Calculated properties

formula, case, method, remark, result
solid C4N4S4Si (SMILES S=C=N[Si](N=C=S)(N=C=S)N=C=S), "molecular crystal, space group I41/a, Z = 8 in the primitive cell", rev-vdW-DF2, -, average Si–N bond length 1.688 Å; closest intermolecular S···C contact 3.43 Å; closest intermolecular S···Si contact 3.89 Å; smallest intermolecular S–S separation 3.62 Å
a-InZnO (In:Zn = 1:5), O atom (of those within 4 Å) whose 1s level changes most at an O vacancy (charge +2), r2SCAN with half a core hole, such values missed their lab check; a learned potential made the glass; some sites aren't minima in HSE06; some sites include a lasting rearrangement of the glass, "E_centroid (O K-edge XAS, 528–548 eV, 1 eV broadening, calibrated to expt. ZnO peak, avg. of the 11 sites bonded to 1 In + 3 Zn) 538.64 eV; O K-edge XAS centroid (528–548 eV, 1 eV broadening, calibrated to the measured ZnO peak, averaged over the 9 O sites bonded to 4 Zn) 538.78 eV; O K-edge onset shift relative to the same atom without the defect, averaged over 25 sites -0.20 eV; minimum signed shift among 25 sites of the O K-edge NEXAFS onset from that of the same atom in the defect-free cell -2.14 eV; O K-edge absorption onset shift relative to the same atom without the defect, maximum over 25 sites 0.50 eV; standard deviation (1σ) of the O K-edge absorption onset shift over 25 sites 0.51 eV"